DFT results

crystal; space group; method; g(E_F) [per eV per atom]
V3W2Ru; P4/mmm; r2SCAN; 0.53